DFT results

PBE0-D3(BJ) predicts that gaseous SiH3Cl has a Si-H distance of 1.48 Å and a Si-Cl distance of 2.06 Å.
B3LYP-D4/C-PCM predicts that the third transition state in the aqueous cleavage of the Si-H bond of Si(SiH3)(PH2)(OH)-H (a cluster model of silicon with phosphorus) by F⁻ (3 further explicit waters, etchant at 1 mol/L, associative path; at this point: 2 H transfers) has a Si-H distance (bond to the leaving group) of 4.529 Å and a magnitude of the imaginary frequency of 1160 cm-1.
ωB97X-D3(BJ) gives gaseous SiHF2I⁻ (doublet, anion of: difluoroiodosilane) a Si-H distance of 1.500 Å, a shortest Si-F distance (center to ligand) of 1.634 Å, a longest Si-F distance (center to ligand) of 1.666 Å, a Si-I distance of 2.826 Å, a F-Si-F angle of 98 degrees and a smallest F-Si-H angle of 100 degrees.
B3LYP-D4/C-PCM predicts that the first transition state in the aqueous cleavage of the Si-H bond of Si(OSiH3)3-H (a cluster model of silicon's native oxide) by OH⁻ with N(CH3)4⁺ (3 further explicit waters, etchant at 1 mol/L, its parts already together, associative path; at this point: Si-O forms) has a Si-H distance (bond to the leaving group) of 1.461 Å, a magnitude of the imaginary frequency of 90 cm-1, a Si-O distance (forming bond) of 2.604 Å and an angle between the forming bond and the bond to the leaving group of 74 degrees.
ωB97X-D3(BJ) predicts that gaseous SiH3(OPh) (name: (phenoxy)silane) has a Si-H distance (center to ligand) of 1.486 Å, a Si-O distance of 1.656 Å, a smallest H-Si-H angle of 109 degrees, a largest H-Si-H angle of 111 degrees, a smallest H-Si-O angle of 105 degrees and a largest H-Si-O angle of 111 degrees.
B3LYP-D4/C-PCM gives the second transition state in the aqueous oxidation of the Si-H bond of Si(SiH3)(PH2)(OH)-H (a cluster model of silicon with phosphorus) by HO2⁻ (3 further explicit waters, etchant at 1 mol/L, multistep oxidation; at this point: H-O forms, Si-H breaks, O-O breaks and H transfer) a Si-H distance (bond to the leaving group) of 1.621 Å and a magnitude of the imaginary frequency of 650 cm-1.
B3LYP-D4/C-PCM gives the intermediate in the aqueous cleavage of the Si-H bond of Si(OH)-H on an edge of a ten-atom cage cut from silicon and capped with H, as on a (100) face (a cluster model of silicon) by F⁻ (3 further explicit waters, etchant at 1 mol/L, associative path; at this point: adduct) a Si-H distance (bond to the leaving group) of 1.497 Å, a Si-F distance (new bond) of 1.746 Å and an angle between the new bond and the bond to the leaving group of 90 degrees.
ωB97X-D3(BJ) gives gaseous SiH3(NHtBu) (name: (tert-butylamino)silane) a Si-H distance (center to ligand) of 1.487 Å, a Si-N distance of 1.718 Å, a smallest H-Si-H angle of 106 degrees, a largest H-Si-H angle of 109 degrees, a smallest H-Si-N angle of 106 degrees and a largest H-Si-N angle of 114 degrees.
B3LYP-D4/C-PCM predicts that the intermediate in the aqueous cleavage of the Si-H bond of Si(SiH3)3-H (a cluster model of silicon) by HO2⁻ (keeping its O-O bond) (3 further explicit waters, etchant at 1 mol/L, associative path; at this point: adduct) has a Si-H distance (bond to the leaving group) of 1.577 Å, a Si-O distance (new bond) of 1.994 Å and an angle between the new bond and the bond to the leaving group of 175 degrees.
ωB97X-D3(BJ) predicts that the vapor-phase conversion of Ru(CO)3 into RuH(SiH3)(CO)3 via SiH4 oxidative addition has a Si-H distance (broken bond, in the product) of 2.66 Å, a Si-H Mayer bond order (broken bond, in the product) of 0.03, a Ru-Si distance (new bond in the product) of 2.33 Å, a Ru-Si Mayer bond order (new bond in the product) of 0.98, a Ru-H distance (new bond in the product) of 1.65 Å and a Ru-H Mayer bond order (new bond in the product) of 0.80.
B3LYP-D4/C-PCM predicts that the second transition state in the aqueous oxidation of the Si-H bond of Si(SiH3)(OH)2-H (a cluster model of silicon) by peracetic acid (3 further explicit waters, etchant at 1 mol/L, multistep oxidation; at this point: H transfer) has a Si-H distance (bond to the leaving group) of 1.485 Å and a magnitude of the imaginary frequency of 487 cm-1.
ωB97X-D3(BJ) predicts that gaseous SiH2(NHtBu)2 (name: bis(tert-butylamino)silane (BTBAS)) has a Si-H distance (center to ligand) of 1.487 Å, a Si-N distance (center to ligand) of 1.720 Å, a H-Si-H angle of 110 degrees, a smallest H-Si-N angle of 102 degrees, a largest H-Si-N angle of 113 degrees and a N-Si-N angle of 117 degrees.